CdZn5S4Se2 (Cm) / MACE-MPA-0+D3(BJ) (machine-learned potential) / shear modulus (Hill average) 25.81 GPa / Young's modulus (Hill average) 68.94 GPa / highest zone-centre vibration of the computed cell 324.7 cm⁻¹
Pd-Ir-Co compound PdIr3Co12 (P-6m2) / SevenNet-l3i5 (machine-learned potential) / shear modulus (Hill average) 74.62 GPa / Young's modulus (Hill average) 200.2 GPa / elastic constant C11 326.5 GPa / elastic constant C12 194.6 GPa / elastic constant C13 118.8 GPa / elastic constant C33 380.2 GPa
Cd2HgSe2S (P3m1) / PET-OMat-S (machine-learned potential) / shear modulus (Hill average) 15.53 GPa / Young's modulus (Hill average) 41.83 GPa / elastic constant C11 71.06 GPa / elastic constant C12 34.66 GPa / elastic constant C13 30.47 GPa / elastic constant C33 75.66 GPa
Ni2Cu3 (C2/m) / GGA-PBE / shear modulus (Hill average) 61.29 GPa / Young's modulus (Hill average) 163.9 GPa / Poisson's ratio (Hill average) 0.337 / longitudinal speed of sound in a polycrystal 5.275 km/s / transverse speed of sound in a polycrystal 2.617 km/s / elastic Debye temperature 388.2 K